{"formula": "Si0.5Ge0.5(100)-(2×1) with one Cl on each dimer atom versus amorphous SiO2 with 4.1 OH per nm²", "case": "initial uptake of GeCl4 with no inhibitor, precursor partial pressure 10 Pa", "xc": "transition-state theory on r2SCAN+rVV10 (no better than guessing on published processes)", "remark": "this method missed its lab check on sticking probabilities; first steps on ideal surfaces, not a film's selectivity; one patch of a glass that a learned potential made; the reference surface relaxed to a lower form; the slab has a lower form; this approach missed its lab check on selectivity; uptake on Cl-terminated SiGe may be too low; uptake on SiO2 may be too high", "log10(rate on Cl-terminated SiGe / rate on SiO2) at 400 °C": -16.4}